Simulation summary

Formula  Case  Theory  Remark  Result
amorphous oxide with a metal composition of In:Ga:Zn = 2:1:3  O atom (bonded to 2 In and 2 Zn; 3.53 Å from the defect) at an O vacancy holding two H (charge +2; as one H on metal and a hydroxyl; the missing O was bonded to 3 In and 1 Zn; nearest metals In at 2.1 Å, In at 2.1 Å, Zn at 2.5 Å, In at 2.6 Å and Zn at 3.2 Å)  LAK on r2SCAN geometries  such values missed their lab check; a learned potential made the glass  quadrupole coupling C_Q of ¹⁷O 3.18 MHz
non-crystalline Ga-Zn oxide of metal composition Ga:Zn = 2:1  O atom (bonded to 2 Ga and 1 Zn at 1.83 to 1.95 Å) (the highest in coupling of 4 such), quenched structure 6, no defects  LAK on r2SCAN geometries  such values missed their lab check; a learned potential made the glass  quadrupole coupling C_Q of ¹⁷O 5.17 MHz
amorphous In-Ga-Zn oxide (In:Ga:Zn = 3:1:2)  O atom (bonded to 1 In, 1 Ga and 1 Zn; 2.73 Å from the defect) at an O vacancy with one H 2.1 Å away (charge -1; as H on metal; the missing O was bonded to 3 In; the metals nearest to the vacant site are In at 1.8 Å, In at 2.1 Å, In at 2.5 Å, In at 3.7 Å and In at 3.7 Å)  LAK on r2SCAN geometries  such values missed their lab check; a learned potential made the glass; the structure isn't a minimum in HSE06; it may ionize in a larger cell; metals trap two of the electrons, and in HSE06 such forms are almost never as stable as charge +1; the sign means little, as η is near 1  quadrupole coupling C_Q of ¹⁷O 4.17 MHz
amorphous Ga-Zn oxide (Ga:Zn = 5:1)  O atom (bonded to 2 Ga and 1 Zn; 2.84 Å from the defect) at an O vacancy (charge +2; the missing O was bonded to 2 Ga and 1 Zn; nearest metals Zn at 2.2 Å, Ga at 2.4 Å, Ga at 2.9 Å, Zn at 3.3 Å and Ga at 3.3 Å)  r2SCAN meta-GGA  such values missed their lab check; a learned potential made the glass; includes a lasting rearrangement of the glass  quadrupole coupling C_Q of ¹⁷O 6.39 MHz; field-gradient asymmetry η 0.23
amorphous oxide with a metal composition of In:Ga:Zn = 2:1:2  O atom (bonded to 1 In, 1 Ga and 1 Zn; to 2 In and 2 Zn without the defect; 2.87 Å from the defect) at interstitial H (charge -1; as a hydroxyl; nearest metals Zn at 2.6 Å, Zn at 2.7 Å, In at 2.7 Å, Ga at 3.0 Å and Zn at 3.2 Å)  r2SCAN meta-GGA  such values missed their lab check; a learned potential made the glass; it may ionize in a larger cell; metals trap two of the electrons, and in HSE06 such forms are almost never as stable as charge +1; includes a lasting rearrangement of the glass  quadrupole coupling C_Q of ¹⁷O 4.50 MHz; field-gradient asymmetry η 0.46
amorphous In-Zn oxide (In:Zn = 1:1)  O atom (bonded to 3 In and 1 Zn at 1.98 to 2.24 Å), defect-free, quenched sample 6  r2SCAN with semicore states  such values missed their lab check; a learned potential made the glass  quadrupole coupling C_Q of ¹⁷O 2.44 MHz
non-crystalline In-Ga oxide of metal composition In:Ga = 3:1  O atom (bonded to 1 In and 2 Ga; 2.91 Å from the defect) at an O vacancy holding one H (charge -1; as H on metal; the missing O was bonded to 2 In and 2 Ga; nearest metals Ga at 1.8 Å, In at 2.3 Å, In at 2.6 Å, Ga at 3.4 Å and Ga at 3.5 Å)  r2SCAN meta-GGA  such values missed their lab check; a learned potential made the glass; the structure isn't a minimum in HSE06; it may ionize in a larger cell; metals trap two of the electrons, and in HSE06 such forms are almost never as stable as charge +1; includes a lasting rearrangement of the glass  quadrupole coupling C_Q of ¹⁷O 3.80 MHz; field-gradient asymmetry η 0.30
non-crystalline In-Ga oxide of metal composition In:Ga = 1:2  O atom (bonded to 3 Ga; 3.59 Å from the defect) at an O vacancy (charge +2; the missing O was bonded to 1 In and 2 Ga; nearest metals Ga at 2.0 Å, Ga at 2.3 Å, In at 2.5 Å, Ga at 2.9 Å and Ga at 3.1 Å)  r2SCAN meta-GGA  such values missed their lab check; a learned potential made the glass; the sign means little, as η is near 1  quadrupole coupling C_Q of ¹⁷O 5.24 MHz; field-gradient asymmetry η 0.90
non-crystalline In-Ga oxide of metal composition In:Ga = 2:1  O atom (bonded to 3 In and 1 Ga at 1.88 to 2.34 Å), quenched structure 4, no defects  LAK on r2SCAN geometries  such values missed their lab check; a learned potential made the glass  quadrupole coupling C_Q of ¹⁷O -2.38 MHz
amorphous In2O3  O atom (bonded to 4 In; 3.41 Å from the defect) at an O vacancy holding two H (charge 0; as two H on metals; the missing O was bonded to 3 In; nearest metals In at 2.2 Å, In at 2.3 Å, In at 2.4 Å, In at 3.2 Å and In at 3.2 Å)  r2SCAN meta-GGA  such values missed their lab check; a learned potential made the glass  quadrupole coupling C_Q of ¹⁷O -3.01 MHz; field-gradient asymmetry η 0.52
amorphous oxide with a metal composition of In:Ga:Zn = 1:4:1  O atom (bonded to 1 In and 2 Ga; 3.72 Å from the defect) at an O vacancy (charge 0; the missing O was bonded to 1 In and 3 Ga; nearest metals Ga at 1.5 Å, Ga at 2.0 Å, Ga at 2.4 Å, In at 2.5 Å and Ga at 3.2 Å)  r2SCAN meta-GGA  such values missed their lab check; a learned potential made the glass  quadrupole coupling C_Q of ¹⁷O -6.13 MHz; field-gradient asymmetry η 0.85
amorphous In-Ga-Zn oxide (In:Ga:Zn = 2:3:1)  O atom (bonded to 1 In and 2 Ga at 1.81 to 2.12 Å), defect-free, quenched sample 4  r2SCAN with semicore states  such values missed their lab check; a learned potential made the glass  quadrupole coupling C_Q of ¹⁷O 4.72 MHz
amorphous In-Ga-Zn oxide (In:Ga:Zn = 3:1:1)  O atom (bonded to 1 In and 2 Zn; 3.64 Å from the defect) at interstitial H (charge -1; as a hydroxyl; nearest metals Zn at 2.4 Å, In at 2.6 Å, Ga at 2.6 Å, In at 2.7 Å and In at 2.9 Å)  HSE06 on r2SCAN geometries  such values missed their lab check; a learned potential made the glass; metals trap two of the electrons, and in HSE06 such forms are almost never as stable as charge +1; includes a lasting rearrangement of the glass  quadrupole coupling C_Q of ¹⁷O 4.17 MHz
amorphous InGaZnO4 (cooled at 270 K/ps)  O atom (bonded to 2 Ga and 1 Zn; 2.33 Å from the defect) at an O vacancy with one H 2.7 Å away (charge -1; as H on metal; the missing O was bonded to 1 In, 1 Ga and 1 Zn; the metals nearest to the vacant site are In at 1.3 Å, Ga at 1.6 Å, Zn at 2.7 Å, In at 3.1 Å and Ga at 3.4 Å)  HSE06 on r2SCAN geometries  such values missed their lab check; a learned potential made the glass; metals trap two of the electrons, and in HSE06 such forms are almost never as stable as charge +1  quadrupole coupling C_Q of ¹⁷O 3.80 MHz
non-crystalline Ga-Zn oxide of metal composition Ga:Zn = 1:1  O atom (bonded to 1 Ga and 3 Zn at 1.82 to 2.13 Å), quenched structure 5, no defects  r2SCAN with semicore states  such values missed their lab check; a learned potential made the glass; the sign means little, as η is near 1  quadrupole coupling C_Q of ¹⁷O 1.06 MHz
non-crystalline In-Zn oxide of metal composition In:Zn = 5:1  O atom (bonded to 3 In and 1 Zn; 3.23 Å from the defect) at an O vacancy (charge +2; the missing O was bonded to 3 In; nearest metals In at 2.3 Å, In at 2.5 Å, In at 3.2 Å, In at 3.6 Å and In at 3.7 Å)  HSE06 on r2SCAN geometries  such values missed their lab check; a learned potential made the glass; includes a lasting rearrangement of the glass  quadrupole coupling C_Q of ¹⁷O 2.48 MHz
amorphous oxide with a metal composition of In:Ga:Zn = 3:2:1  O atom (bonded to 3 In and 1 Ga; 2.76 Å from the defect) at interstitial H (charge -1; as a hydroxyl; nearest metals Zn at 2.4 Å, Ga at 2.4 Å, Ga at 2.5 Å, Ga at 2.7 Å and In at 2.9 Å)  LAK on r2SCAN geometries  such values missed their lab check; a learned potential made the glass; metals trap two of the electrons, and in HSE06 such forms are almost never as stable as charge +1; includes a lasting rearrangement of the glass  quadrupole coupling C_Q of ¹⁷O 2.29 MHz
non-crystalline In-Ga oxide of metal composition In:Ga = 1:1  O atom (bonded to 1 In and 2 Ga at 1.83 to 2.31 Å), quenched structure 8, no defects  r2SCAN with semicore states  such values missed their lab check; a learned potential made the glass  quadrupole coupling C_Q of ¹⁷O 4.07 MHz
non-crystalline In-Zn oxide of metal composition In:Zn = 1:2  O atom (bonded to 4 Zn; 3.23 Å from the defect) at an O vacancy (charge +2; the missing O was bonded to 4 Zn; nearest metals Zn at 2.0 Å, Zn at 2.1 Å, Zn at 2.3 Å, Zn at 2.5 Å and Zn at 3.5 Å)  LAK on r2SCAN geometries  such values missed their lab check; a learned potential made the glass; includes a lasting rearrangement of the glass  quadrupole coupling C_Q of ¹⁷O -1.62 MHz
amorphous Ga2O3  O atom (bonded to 3 Ga; 2.82 Å from the defect) at an O vacancy holding one H (charge +1; as H on metal; the missing O was bonded to 3 Ga; nearest metals Ga at 1.8 Å, Ga at 2.1 Å, Ga at 2.4 Å, Ga at 3.2 Å and Ga at 3.5 Å)  HSE06 on r2SCAN geometries  such values missed their lab check; a learned potential made the glass  quadrupole coupling C_Q of ¹⁷O 6.76 MHz
amorphous In-Ga-Zn oxide (In:Ga:Zn = 1:2:1)  O atom (bonded to 1 In and 3 Zn; 3.22 Å from the defect) at an O vacancy holding one H (charge -1; as H on metal; the missing O was bonded to 2 In, 1 Ga and 1 Zn; nearest metals Zn at 1.9 Å, In at 2.3 Å, In at 2.3 Å, Ga at 2.5 Å and In at 3.4 Å)  LAK on r2SCAN geometries  such values missed their lab check; a learned potential made the glass; it may ionize in a larger cell; metals trap two of the electrons, and in HSE06 such forms are almost never as stable as charge +1  quadrupole coupling C_Q of ¹⁷O 1.99 MHz
non-crystalline In-Ga oxide of metal composition In:Ga = 1:5  O atom (bonded to 3 Ga; 2.39 Å from the defect) at interstitial H (charge +1; as a hydroxyl; nearest metals Ga at 2.4 Å, Ga at 2.5 Å, Ga at 2.6 Å, Ga at 2.8 Å and Ga at 3.1 Å)  LAK on r2SCAN geometries  such values missed their lab check; a learned potential made the glass; includes a lasting rearrangement of the glass  quadrupole coupling C_Q of ¹⁷O 5.64 MHz
amorphous oxide with a metal composition of In:Ga:Zn = 1:1:4  O atom (bonded to 1 In, 1 Ga and 1 Zn; 3.64 Å from the defect) at interstitial H (charge +1; as a hydroxyl; nearest metals Zn at 2.4 Å, In at 2.5 Å, Zn at 2.5 Å, In at 2.6 Å and Zn at 2.7 Å)  HSE06 on r2SCAN geometries  such values missed their lab check; a learned potential made the glass; includes a lasting rearrangement of the glass  quadrupole coupling C_Q of ¹⁷O 2.59 MHz
non-crystalline In-Zn oxide of metal composition In:Zn = 1:3  O atom (bonded to 1 In and 3 Zn; 2.45 Å from the defect) at an O vacancy with one H 3.0 Å away (charge -1; as H on metal; the missing O was bonded to 1 In and 3 Zn; the metals nearest to the vacant site are Zn at 1.4 Å, Zn at 1.5 Å, In at 2.1 Å, Zn at 2.5 Å and Zn at 3.2 Å)  HSE06 on r2SCAN geometries  such values missed their lab check; a learned potential made the glass; it may ionize in a larger cell; metals trap two of the electrons, and in HSE06 such forms are almost never as stable as charge +1  quadrupole coupling C_Q of ¹⁷O -3.12 MHz